[DFT-r2SCAN] Gd2ReO5 (P4/n): net magnetic moment μ = 0.00 μB/atom
[DFT-r2SCAN] KEu2F8 (C2/m, #12): net magnetic moment μ = 1.00 μB/atom
[r2SCAN+U+rVV10] CaFe2Cl8 (C2/c): net magnetic moment μ = 0.00 μB/atom
[r2SCAN+rVV10] CuClF2 (P-1, #2): net magnetic moment μ = 0.25 μB/atom
[DFT-r2SCAN] NaAm3Ti2Sb2O14 (C2/m): net magnetic moment μ = 0.82 μB/atom
[r2SCAN+U] Lu2Fe2O7 (Fd-3m, #227): net magnetic moment μ = 0.73 μB/atom
[DFT-r2SCAN] scheelite-type EuMoO4: net magnetic moment μ = 1.17 μB/atom
[DFT-r2SCAN] Y5Ir2Pd (I4/mcm, #140): net magnetic moment μ = 0.04 μB/atom
[DFT-r2SCAN] MoMn2B4 (Immm, #71): net magnetic moment μ = 0.61 μB/atom
[DFT-r2SCAN] Fe3Zn4 (I4/mmm, #139): net magnetic moment μ = 1.15 μB/atom
[DFT-r2SCAN] BaPuV2O8 (C2/m): net magnetic moment μ = 0.33 μB/atom
[DFT-r2SCAN] CsNa2Gd2(BO3)(PO4)2 (Cmcm, #63): net magnetic moment μ = 0.00 μB/atom
[DFT-r2SCAN] CeRh2P2 (P4/nmm): net magnetic moment μ = 0.00 μB/atom
[DFT-r2SCAN] Ni2Pt9Zn (P4/mmm, #123): net magnetic moment μ = 0.00 μB/atom
[DFT-r2SCAN] MoMnIrGe (F-43m, #216): net magnetic moment μ = 0.52 μB/atom
[DFT-r2SCAN] Hf3VPd12 (P4/mmm, #123): net magnetic moment μ = 0.12 μB/atom